DFT results

## Cd2SbCl (R3m)
GGA-PBEsol results
shear modulus (Hill average): 3.51 GPa
Young's modulus (Hill average): 10.11 GPa
elastic constant C11: 47.00 GPa
elastic constant C12: 43.61 GPa
elastic constant C13: 16.55 GPa
elastic constant C33: 30.64 GPa

## Nb3GaC2 (P6_3/mmc)
SevenNet-0 (machine-learned potential) results
shear modulus (Hill average): 64.19 GPa
Young's modulus (Hill average): 172.9 GPa
elastic constant C11: 261.9 GPa
elastic constant C12: 137.8 GPa
elastic constant C13: 153.8 GPa
elastic constant C33: 286.0 GPa

## Ta6MoW4Rh (Imm2)
SevenNet-l3i5 (machine-learned potential) results
shear modulus (Hill average): 51.61 GPa
Young's modulus (Hill average): 144.6 GPa
Poisson's ratio (Hill average): 0.401
longitudinal speed of sound in a polycrystal: 4.339 km/s
transverse speed of sound in a polycrystal: 1.767 km/s
elastic Debye temperature: 232.1 K

## BaIr2Ga5 (Immm)
PET-OMAD-S (machine-learned potential) results
shear modulus (Hill average): 31.02 GPa
Young's modulus (Hill average): 78.23 GPa
Poisson's ratio (Hill average): 0.261
longitudinal speed of sound in a polycrystal: 3.244 km/s
transverse speed of sound in a polycrystal: 1.844 km/s
elastic Debye temperature: 225.6 K

## Ca2CN2H2 (P-3m1), on the lattice of Sr2CN2H2
PET-OMat-S (machine-learned potential) results
shear modulus (Hill average): 19.71 GPa
Young's modulus (Hill average): 44.80 GPa
elastic constant C11: 43.99 GPa
elastic constant C12: 2.56 GPa
elastic constant C13: 10.32 GPa
elastic constant C33: 52.91 GPa

## GeSnO3 (R3m)
GGA-PBEsol results
shear modulus (Hill average): 49.38 GPa
Young's modulus (Hill average): 129.1 GPa
elastic constant C11: 221.5 GPa
elastic constant C12: 119.8 GPa
elastic constant C13: 61.38 GPa

## CsMoBr6 (R-3m)
MACE-MPA-0 (machine-learned potential) results
shear modulus (Hill average): 2.06 GPa
Young's modulus (Hill average): 5.72 GPa
elastic constant C11: 9.22 GPa
elastic constant C12: 7.38 GPa
elastic constant C13: 5.92 GPa
elastic constant C33: 21.58 GPa

## BaHfSb2O8 (P-3m1)
GGA-PBEsol results
shear modulus (Hill average): 23.66 GPa
Young's modulus (Hill average): 63.02 GPa
elastic constant C11: 119.8 GPa
elastic constant C12: 74.46 GPa
elastic constant C13: 25.78 GPa

## CoPtPdNi5 (P4/mmm)
PET-OMat-S (machine-learned potential) results
shear modulus (Hill average): 83.92 GPa
Young's modulus (Hill average): 220.8 GPa
elastic constant C11: 280.9 GPa
elastic constant C12: 154.9 GPa
elastic constant C13: 167.8 GPa
elastic constant C33: 250.4 GPa

## ZrMo3 (Fm-3m)
EAM (force field) results
shear modulus (Hill average): 92.75 GPa
Young's modulus (Hill average): 245.7 GPa
elastic constant C11: 344.9 GPa
elastic constant C12: 178.1 GPa
elastic constant C44: 99.53 GPa
Poisson's ratio (Hill average): 0.325

## In4GaBN6 (P3)
GFN1-xTB (tight binding) results
shear modulus (Hill average): 42.87 GPa
Young's modulus (Hill average): 112.6 GPa
elastic constant C11: 159.2 GPa
elastic constant C12: 74.08 GPa
elastic constant C13: 62.60 GPa
elastic constant C33: 185.4 GPa

## Mg2Zn2Se3Te (P3m1)
PET-OMat-S (machine-learned potential) results
shear modulus (Hill average): 18.14 GPa
Young's modulus (Hill average): 47.97 GPa
elastic constant C11: 68.90 GPa
elastic constant C12: 33.36 GPa
elastic constant C13: 29.05 GPa
elastic constant C33: 85.32 GPa

## In4GaYN6 (P3)
GFN1-xTB (tight binding) results
shear modulus (Hill average): 18.45 GPa
Young's modulus (Hill average): 49.88 GPa
elastic constant C11: 99.70 GPa
elastic constant C12: 58.20 GPa
elastic constant C13: 23.99 GPa
elastic constant C33: 98.70 GPa

## Cd5Be3S7Te (Cm)
MACE-MPA-0 (machine-learned potential) results
shear modulus (Hill average): 22.01 GPa
Young's modulus (Hill average): 57.96 GPa
Poisson's ratio (Hill average): 0.317
longitudinal speed of sound in a polycrystal: 4.313 km/s
transverse speed of sound in a polycrystal: 2.233 km/s
elastic Debye temperature: 265.1 K

## LaInTeSe (Pm)
PET-MAD-S 1.6 (machine-learned potential) results
shear modulus (Hill average): 24.99 GPa
Young's modulus (Hill average): 63.92 GPa
Poisson's ratio (Hill average): 0.279
longitudinal speed of sound in a polycrystal: 3.553 km/s
transverse speed of sound in a polycrystal: 1.968 km/s
elastic Debye temperature: 211.0 K

## TaCo3Al2 (P4/mmm)
MACE-MPA-0 (machine-learned potential) results
shear modulus (Hill average): 88.40 GPa
Young's modulus (Hill average): 230.6 GPa
elastic constant C11: 297.7 GPa
elastic constant C12: 128.1 GPa
elastic constant C13: 154.2 GPa
elastic constant C33: 298.8 GPa

## TaCu5 (P4/mmm)
MACE-MPA-0 (machine-learned potential) results
shear modulus (Hill average): 45.67 GPa
Young's modulus (Hill average): 122.4 GPa
elastic constant C11: 187.4 GPa
elastic constant C12: 82.01 GPa
elastic constant C13: 115.5 GPa
elastic constant C33: 149.0 GPa

## CsHBr2 (I4/mcm), at the lattice parameters of TlHBr2
MACE-MPA-0 (machine-learned potential) results
shear modulus (Hill average): 7.46 GPa
Young's modulus (Hill average): 20.18 GPa
elastic constant C11: 32.40 GPa
elastic constant C12: 20.44 GPa
elastic constant C13: 18.59 GPa
elastic constant C33: 26.70 GPa

## V6Pb2O (P-3m1)
PET-MAD-S 1.6 (machine-learned potential) results
shear modulus (Hill average): 42.16 GPa
Young's modulus (Hill average): 114.4 GPa
elastic constant C11: 162.6 GPa
elastic constant C12: 105.0 GPa
elastic constant C13: 108.4 GPa
elastic constant C33: 249.3 GPa

## Sn2Pb3STe4 (C2/m)
SevenNet-l3i5 (machine-learned potential) results
shear modulus (Hill average): 21.30 GPa
Young's modulus (Hill average): 54.04 GPa
Poisson's ratio (Hill average): 0.269
longitudinal speed of sound in a polycrystal: 3.065 km/s
transverse speed of sound in a polycrystal: 1.723 km/s
elastic Debye temperature: 179.0 K

## Mg2AgGaTe3Se (Cm)
SevenNet-0 (machine-learned potential) results
shear modulus (Hill average): 12.18 GPa
Young's modulus (Hill average): 33.03 GPa
Poisson's ratio (Hill average): 0.356
longitudinal speed of sound in a polycrystal: 3.450 km/s
transverse speed of sound in a polycrystal: 1.631 km/s
elastic Debye temperature: 173.6 K

## kesterite-type Cu2HgSnSe4
PET-MAD-S 1.6 (machine-learned potential) results
shear modulus (Hill average): 19.45 GPa
Young's modulus (Hill average): 52.39 GPa
elastic constant C11: 71.06 GPa
elastic constant C12: 49.57 GPa
elastic constant C13: 50.06 GPa
elastic constant C33: 71.99 GPa

## Ba2PtNiSb2 (P-6m2)
MACE-MPA-0 (machine-learned potential) results
shear modulus (Hill average): 21.42 GPa
Young's modulus (Hill average): 56.26 GPa
elastic constant C11: 100.1 GPa
elastic constant C12: 64.67 GPa
elastic constant C13: 23.66 GPa
elastic constant C33: 60.82 GPa

## HfTiMoCo (P4mm)
PET-OMat-S (machine-learned potential) results
shear modulus (Hill average): 51.13 GPa
Young's modulus (Hill average): 138.9 GPa
elastic constant C11: 241.4 GPa
elastic constant C12: 149.3 GPa
elastic constant C13: 104.5 GPa
elastic constant C33: 267.4 GPa

## Rb4CsH5 (R-3m)
SevenNet-0 (machine-learned potential) results
shear modulus (Hill average): 7.12 GPa
Young's modulus (Hill average): 18.52 GPa
elastic constant C11: 24.29 GPa
elastic constant C12: 10.40 GPa
elastic constant C13: 11.07 GPa
elastic constant C33: 25.53 GPa

## TiW2Mn (P4/nmm)
SevenNet-l3i5 (machine-learned potential) results
shear modulus (Hill average): 50.34 GPa
Young's modulus (Hill average): 140.1 GPa
elastic constant C11: 297.4 GPa
elastic constant C12: 167.1 GPa
elastic constant C13: 184.6 GPa
elastic constant C33: 272.8 GPa

## Ru7Ni3 (C2/m)
SevenNet-l3i5 (machine-learned potential) results
shear modulus (Hill average): 77.72 GPa
Young's modulus (Hill average): 211.1 GPa
Poisson's ratio (Hill average): 0.358
longitudinal speed of sound in a polycrystal: 5.599 km/s
transverse speed of sound in a polycrystal: 2.635 km/s
elastic Debye temperature: 374.5 K

## ordered Ta0.5Nb0.5CrMo (Imm2)
PET-OMat-S (machine-learned potential) results
shear modulus (Hill average): 57.22 GPa
Young's modulus (Hill average): 158.0 GPa
Poisson's ratio (Hill average): 0.381
longitudinal speed of sound in a polycrystal: 5.420 km/s
transverse speed of sound in a polycrystal: 2.379 km/s
elastic Debye temperature: 320.1 K

## MgAgCd2Te4 (Ama2)
PET-MAD-S 1.6 (machine-learned potential) results
shear modulus (Hill average): 8.86 GPa
Young's modulus (Hill average): 24.69 GPa
Poisson's ratio (Hill average): 0.393
longitudinal speed of sound in a polycrystal: 3.072 km/s
transverse speed of sound in a polycrystal: 1.289 km/s
elastic Debye temperature: 134.3 K

## TaMn4Al3 (P4/mmm)
GGA-PBEsol results
remark: doubtful: the cell is unstable against strain in DFT
shear modulus (Hill average): 82.60 GPa
Young's modulus (Hill average): 215.1 GPa
elastic constant C11: 256.6 GPa
elastic constant C12: 156.5 GPa
elastic constant C13: 136.2 GPa
elastic constant C33: 259.6 GPa

## Rb3FeH6 (Fm-3m)
MACE-MPA-0 (machine-learned potential) results
shear modulus (Hill average): 14.62 GPa
Young's modulus (Hill average): 36.82 GPa
elastic constant C11: 46.27 GPa
elastic constant C12: 15.14 GPa
elastic constant C44: 14.01 GPa
Poisson's ratio (Hill average): 0.260

## K3TeO3F3 (R3)
GGA-PBEsol results
shear modulus (Hill average): 16.62 GPa
Young's modulus (Hill average): 42.94 GPa
elastic constant C11: 65.99 GPa
elastic constant C12: 30.89 GPa
elastic constant C13: 24.02 GPa